Simulation summary

Si vacancy near the interface of SiO2 on 4H-SiC(11-20), 3.8 Å into the 4H-SiC from interface 2, at a site bonded to 4 C by TASK (remark: one site in one model; shallow levels aren't counted; the defect moves or rebonds away from this site) => stable charge state at the VBM of 4H-SiC 2 e, thermodynamically stable charge state with the Fermi level at the 4H-SiC CBM -3 e